DFT results

InOSc in R-3m; r²SCAN; (ρλ)_max (worst transport axis): 48.0 ×10⁻¹⁶ Ω m²
CrGeNi in P-62m; r²SCAN; (ρλ)_max (worst transport axis): 48.6 ×10⁻¹⁶ Ω m²
Co4MnTi3 in R-3m; r²SCAN; (ρλ)_max (worst transport axis): 20.1 ×10⁻¹⁶ Ω m²; current spin polarization: 54 %
LaNi4Zn2 in I4/mmm; r²SCAN; (ρλ)_max (worst transport axis): 22.7 ×10⁻¹⁶ Ω m²
Mn4Ti5Zr in P4/mmm; r²SCAN; (ρλ)_max (worst transport axis): 27.4 ×10⁻¹⁶ Ω m²; current spin polarization: -20 %
Hf2Ir3Ti in Immm; r²SCAN; (ρλ)_max (worst transport axis): 37.4 ×10⁻¹⁶ Ω m²
CrRu3Ta4 in P4/mmm; r²SCAN; (ρλ)_max (worst transport axis): 19.1 ×10⁻¹⁶ Ω m²; current spin polarization: 5 %
Au2La7Pt2 in Imm2; r²SCAN; (ρλ)_max (worst transport axis): 39.5 ×10⁻¹⁶ Ω m²; current spin polarization: 7 %
PtSiY in Pnma; r²SCAN; (ρλ)_max (worst transport axis): 24.9 ×10⁻¹⁶ Ω m²
BaBiPd2 in Pmmn; r²SCAN+rVV10; (ρλ)_max (worst transport axis): 57.2 ×10⁻¹⁶ Ω m²
MgNSc3 in Cm; r²SCAN; (ρλ)_max (worst transport axis): 119 ×10⁻¹⁶ Ω m²; current spin polarization: -19 %
Ca2O6PtSc in P21/c; r²SCAN; (ρλ)_max (worst transport axis): 55.6 ×10⁻¹⁶ Ω m²; current spin polarization: -99 %
CoIrSi2Y in I-4m2; r²SCAN; (ρλ)_max (worst transport axis): 20.4 ×10⁻¹⁶ Ω m²
CaLaSb in I4/mmm; r²SCAN+rVV10; (ρλ)_max (worst transport axis): 217 ×10⁻¹⁶ Ω m²
GeSnSr2 in P21/m; r²SCAN; (ρλ)_max (worst transport axis): 79.4 ×10⁻¹⁶ Ω m²
Pd2TiIn in P63/mmc; r²SCAN; (ρλ)_max (worst transport axis): 42.2 ×10⁻¹⁶ Ω m²
AuLa2Pd in P21/m; r²SCAN; (ρλ)_max (worst transport axis): 17.1 ×10⁻¹⁶ Ω m²
BaPdPtIn2 in P4/nmm; r²SCAN; (ρλ)_max (worst transport axis): 41.7 ×10⁻¹⁶ Ω m²
Na3O6PdSr2 in C2/m; r²SCAN; (ρλ)_max (worst transport axis): 97.6 ×10⁻¹⁶ Ω m²; current spin polarization: -100 %
LaNi2Pt in R-3m; r²SCAN; (ρλ)_max (worst transport axis): 23.9 ×10⁻¹⁶ Ω m²; current spin polarization: 15 %
GaMgNi2 in P4/mmm; r²SCAN; (ρλ)_max (worst transport axis): 8.50 ×10⁻¹⁶ Ω m²
ILa2Si2 in Imma; r²SCAN+rVV10; (ρλ)_max (worst transport axis): 180 ×10⁻¹⁶ Ω m²
IrNbTi2 in Ama2; r²SCAN; (ρλ)_max (worst transport axis): 16.4 ×10⁻¹⁶ Ω m²
Au2Cu in I4/mmm; r²SCAN; (ρλ)_max (worst transport axis): 9.31 ×10⁻¹⁶ Ω m²
LaSTeY in R3m; r²SCAN+rVV10; (ρλ)_max (worst transport axis): 195 ×10⁻¹⁶ Ω m²
HfMoNb in Amm2; r²SCAN; (ρλ)_max (worst transport axis): 37.2 ×10⁻¹⁶ Ω m²
VNi2Pt in I4/mmm; r²SCAN; (ρλ)_max (worst transport axis): 15.1 ×10⁻¹⁶ Ω m²
S4Ti3 in Cmmm; r²SCAN; (ρλ)_max (worst transport axis): 27.0 ×10⁻¹⁶ Ω m²; current spin polarization: 2 %
Ag5Au2Bi in Immm; r²SCAN; (ρλ)_max (worst transport axis): 13.3 ×10⁻¹⁶ Ω m²
LaZn12 in I4/mmm; r²SCAN; (ρλ)_max (worst transport axis): 21.3 ×10⁻¹⁶ Ω m²
GaGe4Pt3Sr2 in P-4m2; r²SCAN; (ρλ)_max (worst transport axis): 30.4 ×10⁻¹⁶ Ω m²
Au5Sb in P4/mmm; r²SCAN; (ρλ)_max (worst transport axis): 15.6 ×10⁻¹⁶ Ω m²